Computed values

At the harmonic transition-state theory on optB88-vdW//rev-vdW-DF2 level, the reaction C2H5* + O* → C2H4* + OH* on Ir(100) (remark: the same calculation in rev-vdW-DF2 missed its lab check on barriers; a lower path, on which other bonds change too, may exist) shows a log10 of the forward rate constant in s⁻¹ at 200 °C, per site at unit coverages of 4.6, a log10 of the forward rate constant in s⁻¹ at 300 °C, per site at unit coverages of 5.8, a log10 of the forward rate constant in s⁻¹ at 400 °C, per site at unit coverages of 6.7 and a common logarithm of the rate constant of the back reaction in s⁻¹ per site, at 300 °C and unit coverages of 1.9. According to harmonic transition-state theory on rev-vdW-DF2, the reaction N2O* → N2* + O* on Mo(110) precovered with 8.9 Cl per nm² (1.12 nm² cell) (remark: this method missed its lab check on clean surfaces' barriers; the layer rearranges into a higher form than its reference, and a lower one may exist; an adsorbed state may be short-lived; the barrier may be far too high, as the path may not begin at the reactant's lowest pose) has a 200 °C forward rate constant, log10(k/s⁻¹) of 8.4, a 300 °C forward rate constant, log10(k/s⁻¹) of 9.2 and a 400 °C forward rate constant, log10(k/s⁻¹) of 9.7. At the harmonic transition-state theory on optB88-vdW//rev-vdW-DF2 level, the reaction Rh(EtCp)(cod)* + O* → Rh(cyclo[CCH2CH2CHCHCH2CH2CH])(EtCp)* + OH* on Rh(100) (cod: 1,5-cyclooctadiene) (remark: the same calculation in rev-vdW-DF2 missed its lab check on barriers; an adsorbed state has a lower form, perhaps behind a barrier) shows a log10 of the forward rate constant in s⁻¹ at 200 °C, per site at unit coverages of 2.1, a log10 of the forward rate constant in s⁻¹ at 300 °C, per site at unit coverages of 3.9 and a log10 of the forward rate constant in s⁻¹ at 400 °C, per site at unit coverages of 5.2. According to harmonic transition-state theory on rev-vdW-DF2, the reaction RuOF4* + Si* → RuOF3* + SiF* on Ru(0001) precovered with 11.8 Si per nm² (1.02 nm² cell) (remark: this method missed its lab check on clean surfaces' barriers; the surface itself rearranges; an adsorbed state may be short-lived; it may split as it lands; the layer has a lower arrangement that the search missed; the barrier may be too high, as the path starts above the reactants' lowest state; the layer rearranges into a higher form than its reference, and a lower one may exist; only an estimate, as no saddle converged; may be too fast, as any rise to the separated fragments isn't counted) has a log10 of the forward rate constant in s⁻¹ at 200 °C, per site at unit coverages of -3.9, a log10 of the forward rate constant in s⁻¹ at 300 °C, per site at unit coverages of -0.9 and a log10 of the forward rate constant in s⁻¹ at 400 °C, per site at unit coverages of 1.1. According to harmonic transition-state theory on optB88-vdW//rev-vdW-DF2, the reaction Al(CH₃CH(CH₂)CH₃)Cl₂* → AlCl₂* + CH₃CH(CH₂)CH₃* on Al/Ru-terminated RuAl(110) (remark: the same calculation in rev-vdW-DF2 missed its lab check on barriers) has a 200 °C forward rate constant, log10(k/s⁻¹) of 6.8, a 300 °C forward rate constant, log10(k/s⁻¹) of 7.9, a 400 °C forward rate constant, log10(k/s⁻¹) of 8.7, a common logarithm of the rate constant of the back reaction in s⁻¹ per site, at 300 °C and unit coverages of 9.7 and a log10 of the reactive sticking coefficient at 300 °C of 0.0. At the harmonic transition-state theory on optB88-vdW//rev-vdW-DF2 level, the elementary step MoO₂Br₂* → MoOBr₂* + O* on the Si termination of tetragonal MoSi₂(112) at 19.4 nm⁻² Mo precoverage (periodic surface cell of 1.24 square nanometres) (remark: the same calculation in rev-vdW-DF2 missed its lab check on clean surfaces' barriers; the surface itself rearranges; an adsorbed state may be short-lived; it may split as it lands; the barrier may be far too high, as the path may not begin at the reactant's lowest pose; may be too fast, as any rise to the separated fragments isn't counted) shows a 200 °C forward rate constant, log10(k/s⁻¹) of 2.0, a 300 °C forward rate constant, log10(k/s⁻¹) of 3.9 and a 400 °C forward rate constant, log10(k/s⁻¹) of 5.3. At the harmonic transition-state theory on r2SCAN+rVV10//rev-vdW-DF2 level, the reaction CH3CHCHC* → CH2CHCHC* + H* on Al/Cu-terminated θ-CuAl2(101) (remark: the same calculation in rev-vdW-DF2 missed its lab check on barriers) shows a 200 °C forward rate constant, log10(k/s⁻¹) of 1.0, a 300 °C forward rate constant, log10(k/s⁻¹) of 3.0 and a 400 °C forward rate constant, log10(k/s⁻¹) of 4.5. At the harmonic transition-state theory on RPBE//rev-vdW-DF2 level, the reaction CH2C* → CH2* + C* on Al/Cu-terminated η2-CuAl(001) (axes b < c < a) shows a 200 °C forward rate constant, log10(k/s⁻¹) of -9.2, a 300 °C forward rate constant, log10(k/s⁻¹) of -5.4, a 400 °C forward rate constant, log10(k/s⁻¹) of -2.7 and a common logarithm of the rate constant of the back reaction in s⁻¹ per site, at 300 °C and unit coverages of -2.0.